Benchmark for CuSe (Cmcm)

Formation energy. In the lab it is -36.8 kJ/mol, or -0.1907 eV/atom (formation enthalpy, β, 298 K). Calculations give -0.189 eV/atom with r²SCAN, -0.128 eV/atom with PBE, -0.146 eV/atom with MACE-MPA-0 (machine-learned potential), -0.111 eV/atom with PBEsol, -0.17 eV/atom with r²SCAN+rVV10, -0.071 eV/atom with PBE+D3(BJ), -0.119 eV/atom with rev-vdW-DF2 and -0.164 eV/atom with r²SCAN+D3(BJ).